DFT (PBEsol) gives ordered Mg$_{0.75}$Zn$_{0.25}$O in Pm$\bar{3}$m (under biaxial strain of +2% in the (001) plane) an energy relative to the unstrained structure of 6.518 meV atom⁻¹ and a mean in-plane normal stress in the tension-positive convention of 5.535 GPa.
PET-OMat-S (machine-learned potential) predicts that Zn$_3$BeS$_4$ in P$\bar{4}$3m (ε = +1.6% along [001], all other strain components zero) has an energy relative to the unstrained structure of 1.663 meV atom⁻¹ and a uniaxial normal stress (compression negative) of 1.735 GPa.
PET-OMat-S (machine-learned potential) gives In$_4$CdZn$_3$Mg$_4$ in P$\bar{4}$3m an isotropic aggregate V$_S$ of 1.862 km/s and a θ$_D$ from the mean sound velocity of 217.3 K.
DFT (r2SCAN) gives InScO$_3$ in Pna2$_1$ a mean atomic volume of 11.8 Å^3/atom.
DFT-LDA predicts that Al$_3$In$_5$P$_5$As$_3$ in P3m1 has a mean atomic volume of 23.9 Å^3/atom.
rigid-ion Morse (force field) predicts that ordered Mg$_{0.8}$Zn$_{0.2}$O in I4/mmm has a compression modulus of 172 GPa.
DFT-LDA gives ZnCaAsH in R$\bar{3}$m (lattice fixed to that of CaZnPH) a calculated VBM–CBM gap of 0.39 eV.
DFT (r2SCAN) predicts that Ta$_2$HfN in P4/nmm has a mean atomic volume of 15.1 Å^3/atom.
DFT (PBEsol) gives VLuYAsO$_8$ in I$\bar{4}$m2 (remark: without LO-TO splitting) a highest phonon wavenumber at q = 0 (without LO–TO splitting) of 906 cm^-1.
WC gives Pd$_2$K$_4$Te$_3$Se in Cm (remark: doubtful: it includes the strain energy of another functional's geometry) an excess enthalpy over a mechanical mixture of Immm K$_2$PdSe$_2$ and Immm K$_2$PdTe$_2$ of 9.310 meV atom⁻¹.
DFT-LDA gives In2Ga3AsBi4 in R3m a density of states N(E) averaged over approximately E$_F$ ± 0.2 eV of 0.154 states/eV per atom.
hybrid DFT (HSE06) gives PtTa in Pmma a mean atomic volume of 16.1 Å^3/atom.
r²SCAN+D3(BJ)-ATM predicts that ZrSc$_2$MgO$_6$ in R3 (remark: doubtful) has a m$_h$* (harmonic average over directions) of 2.945 m_e.
hybrid DFT (HSE06) predicts that AlGaBAs$_3$ in P3m1 (external pressure of 5 GPa) has a calculated VBM–CBM gap of 1.23 eV.
rev-vdW-DF2 predicts that Pt$_2$NbSe$_3$Te$_3$ in P3m1 has a mean atomic volume of 24.6 Å^3/atom.
PET-OMAD-S (machine-learned potential) predicts that AlAuMg$_2$Te$_4$ in I$\bar{4}$2m has a lowest zone-centre optic mode frequency (negative when imaginary) of 23.03 cm^-1.
DFT (r2SCAN) gives Al$_5$Ni$_2$IrRu$_2$ in P4mm (+3% uniaxial strain parallel to [100]) a density of states N(E) averaged over approximately E$_F$ ± 0.2 eV of 0.397 states/eV per atom, an energy relative to the unstrained structure of 7.749 meV atom⁻¹ and a uniaxial normal stress (compression negative) of 6.450 GPa.
DFT (PBEsol) gives RbCl$_2$F in P4/mmm a ΔH$_f$ of -1.44 eV per atom.
DFT (PBEsol) predicts that Y$_3$N$_2$ in P$\bar{3}$m1 has a phonon-limited basal-plane resistivity at 300 K of 15.98 μΩ-cm, a c-axis electron-phonon resistivity at 300 K of 105.5 μΩ-cm, a λ$_{ep}$ of 0.210 and a mean free path of electrons at 300 K of 10.68 nm.
DFT (r2SCAN) gives GaAlK$_2$S$_4$ in C2 a ΔH$_f$ of -1.36 eV per atom.
DFT (r2SCAN) predicts that Li2CdSnBr6 in R3 has a length of lattice vector a of 7.045 Å, a c lattice constant of 19.33 Å, a ρ of 4.344 g/cm3 and an average distance from each atom to its closest neighbor of 2.732 Å.
hybrid DFT (HSE06) gives TlCsSiCl$_5$Br in Imm2 a mean atomic volume of 30.2 Å^3/atom.
MACE-MPA-0 (machine-learned potential) gives SrPt2SiAl in I-4m2 a mean atomic volume of 19.6 Å^3/atom.
DFT (PBEsol) predicts that Ga$_2$ZnMgBa in I$\bar{4}$m2 has a density of states N(E) averaged over approximately E$_F$ ± 0.2 eV of 0.457 states/eV per atom, an isotropic shear modulus μ (Hill approximation) of 32.54 GPa, an isotropic Young's modulus in the Voigt–Reuss–Hill (VRH) scheme of 79.34 GPa, a single-crystal elastic constant C11 of 90.94 GPa, a single-crystal elastic constant C12 of 19.38 GPa and a single-crystal elastic constant C13 of 31.22 GPa.
DFT-LDA predicts that Sn$_2$CuPd in Fm$\bar{3}$m has a density of states N(E) averaged over approximately E$_F$ ± 0.2 eV of 0.472 states/eV per atom, a Fermi velocity averaged over the Fermi surface of 9.290 10⁵ m/s, a single-crystal elastic constant C11 of 114.3 GPa, a single-crystal elastic constant C12 of 111.3 GPa and a single-crystal elastic constant C44 of -5.93 GPa.
r²SCAN-L gives Ga2AlPSb2 in P3m1 (remark: doubtful: it includes the strain energy of another functional's geometry) a ΔH$_f$ of -0.26 eV per atom.
DFT (PBEsol) predicts that Cd$_2$BaCs$_2$O$_4$ in C2/m has an isotropic shear modulus μ (Hill approximation) of 18.74 GPa, an isotropic Young's modulus in the Voigt–Reuss–Hill (VRH) scheme of 49.13 GPa, a Poisson's ratio ν$_H$ in the Hill approximation of 0.311, a longitudinal sound speed in the polycrystalline material of 3.428 km/s and an isotropic aggregate V$_S$ of 1.795 km/s.
DFT (PBEsol) gives HgBe4SSe4 in R3m (remark: without LO-TO splitting) a highest phonon wavenumber at q = 0 (without LO–TO splitting) of 613 cm^-1.
SevenNet-0 (machine-learned potential) predicts that BiAu$_4$Sr$_4$Sb$_3$ in P$\bar{4}$3m has a ΔH$_f$ of -0.78 eV per atom.
MACE-MPA-0 (machine-learned potential) gives Ru$_4$Sr$_2$Si$_2$AsP in Amm2 (-3% uniaxial strain parallel to [010]) an energy relative to the unstrained structure of 12.46 meV atom⁻¹ and a uniaxial normal stress (compression negative) of -7.166 GPa.
PET-OMAD-S (machine-learned potential) gives InHgAsSe in R3m a mean atomic volume of 28.5 Å^3/atom.
DFT (PBEsol) predicts that Mg2InNbO6 in R3 has a ΔH$_f$ of -2.49 eV per atom.